First-principles data

1. B-O cleavage by aqueous OH⁻ etchant in a B(OH)₂-OSi(OH)₃ cluster model of BSG (borosilicate glass), 4 additional explicit H₂O, etchant at 1 mol L⁻¹, associative reaction path: r2SCAN-D4/SMD//B3LYP-D4 (remark: this method missed its lab check; the change with temperature is unreliable) log₁₀(k_TST/s⁻¹) per bond (80 °C, [etchant] = 1 M) 7.1
2. the reaction Ir(C2H4)2(acac)* + O* → Ir(C2H4)2* + CH3C(O)2CHC(CH3)O* on Ir(211) precovered with 7.7 O per nm², 1.82 nm² cell, acac: acetylacetonate: harmonic transition-state theory on optB88-vdW//rev-vdW-DF2 (remark: the same calculation in rev-vdW-DF2 missed its lab check on clean surfaces' barriers; the barrier may be too high, as the path starts above the reactants' lowest state; the path may rise further; only an estimate, as no saddle converged; may be too fast, as any rise to the separated fragments isn't counted) log10 k_fwd (s⁻¹ per site, unit coverages) at 200 °C -17.9, log10 k_fwd (s⁻¹ per site, unit coverages) at 300 °C -12.8, log10 k_fwd (s⁻¹ per site, unit coverages) at 400 °C -9.3